DFT results

Crystal; Case; Method; Remark; Formation energy at the most stable site in charge state +1 [eV]
H interstitial in an amorphous In-Sn mixed oxide (In:Sn = 9:1 by moles of metal); 153-atom sample no. 5, Fermi level at the conduction band minimum, against ½H2; HISS; "a learned potential made the glass; not checked against measurements"; -1.12